| Formula | Functional | Remark | Result |
|---|---|---|---|
| Zn grown pseudomorphically on the clean TiC(100) surface | rev-vdW-DF2 | the same calculation in r2SCAN+rVV10 missed its lab check on wetting | differential formation energy per atom of monolayer 1, unstrained bulk metal reference (wetting if negative) 0.01 eV; formation energy per atom of monolayer 2 relative to the unstrained bulk metal -0.04 eV; formation energy per atom of monolayer 3 relative to the unstrained bulk metal -0.03 eV; change in surface energy on adding the first monolayer, relative to the bulk metal 0.02 J/m2; binding energy per atom of the first monolayer relative to free atoms (positive = bound) 1.09 eV |
| pseudomorphic Cu overlayer on V(110) | DFT-PBEsol | the same calculation in r2SCAN+rVV10 missed its lab check on wetting | differential formation energy per atom of monolayer 1, unstrained bulk metal reference (wetting if negative) -0.24 eV; formation energy per atom of monolayer 2 relative to the unstrained bulk metal -0.01 eV; formation energy per atom of monolayer 3 relative to the unstrained bulk metal 0.10 eV; change in surface energy on adding the first monolayer, relative to the bulk metal -0.62 J/m2; binding energy per atom of the first monolayer relative to free atoms (positive = bound) 4.31 eV; energy per film atom to move the first monolayer from on top of the substrate to just below its top layer 0.76 eV |
| pseudomorphic Au overlayer on Rh(111) | r2SCAN+rVV10 | this method missed its lab check on wetting; the slab's magnetism may be an artefact | differential formation energy per atom of monolayer 1, unstrained bulk metal reference (wetting if negative) -0.29 eV; formation energy per atom of monolayer 2 relative to the unstrained bulk metal 0.08 eV; formation energy per atom of monolayer 3 relative to the unstrained bulk metal 0.16 eV; change in surface energy on adding the first monolayer, relative to the bulk metal -0.74 J/m2; binding energy per atom of the first monolayer relative to free atoms (positive = bound) 4.11 eV; energy per film atom to move the first monolayer from on top of the substrate to just below its top layer 0.85 eV |
| pseudomorphic Re overlayer on Mo(110) | rev-vdW-DF2 | the same calculation in r2SCAN+rVV10 missed its lab check on wetting | differential formation energy per atom of monolayer 1, unstrained bulk metal reference (wetting if negative) 0.20 eV; formation energy per atom of monolayer 2 relative to the unstrained bulk metal 0.20 eV; formation energy per atom of monolayer 3 relative to the unstrained bulk metal 0.22 eV; change in surface energy on adding the first monolayer, relative to the bulk metal 0.45 J/m2; binding energy per atom of the first monolayer relative to free atoms (positive = bound) 7.88 eV; energy per film atom to move the first monolayer from on top of the substrate to just below its top layer 0.09 eV |
| pseudomorphic Ag on bare ZrN(100) | rev-vdW-DF2 | the same calculation in r2SCAN+rVV10 missed its lab check on wetting | differential formation energy per atom of monolayer 1, unstrained bulk metal reference (wetting if negative) 0.56 eV; formation energy per atom of monolayer 2 relative to the unstrained bulk metal -0.05 eV; formation energy per atom of monolayer 3 relative to the unstrained bulk metal -0.05 eV; change in surface energy on adding the first monolayer, relative to the bulk metal 0.85 J/m2; binding energy per atom of the first monolayer relative to free atoms (positive = bound) 2.21 eV |
| pseudomorphic Nb on Ag(110) | RPBE | the same calculation in r2SCAN+rVV10 missed its lab check on wetting | differential formation energy per atom of monolayer 1, unstrained bulk metal reference (wetting if negative) 2.22 eV; formation energy per atom of monolayer 2 relative to the unstrained bulk metal -0.21 eV; formation energy per atom of monolayer 3 relative to the unstrained bulk metal -0.11 eV; change in surface energy on adding the first monolayer, relative to the bulk metal 2.84 J/m2; binding energy per atom of the first monolayer relative to free atoms (positive = bound) 4.16 eV; energy per film atom to move the first monolayer from on top of the substrate to just below its top layer -0.86 eV |
| pseudomorphic Rh overlayer on Al(111) | RPBE | the same calculation in r2SCAN+rVV10 missed its lab check on wetting | differential formation energy per atom of monolayer 1, unstrained bulk metal reference (wetting if negative) -0.60 eV; formation energy per atom of monolayer 2 relative to the unstrained bulk metal 0.54 eV; formation energy per atom of monolayer 3 relative to the unstrained bulk metal 0.05 eV; change in surface energy on adding the first monolayer, relative to the bulk metal -1.34 J/m2; binding energy per atom of the first monolayer relative to free atoms (positive = bound) 5.59 eV; energy per film atom to move the first monolayer from on top of the substrate to just below its top layer -0.79 eV |
| pseudomorphic Ag film on monolayer WS$_{2}$ | rev-vdW-DF2 | the same calculation in r2SCAN+rVV10 missed its lab check on wetting | differential formation energy per atom of monolayer 1, unstrained bulk metal reference (wetting if negative) 0.83 eV; formation energy per atom of monolayer 2 relative to the unstrained bulk metal 0.16 eV; formation energy per atom of monolayer 3 relative to the unstrained bulk metal 0.03 eV; change in surface energy on adding the first monolayer, relative to the bulk metal 1.52 J/m2; binding energy per atom of the first monolayer relative to free atoms (positive = bound) 1.94 eV |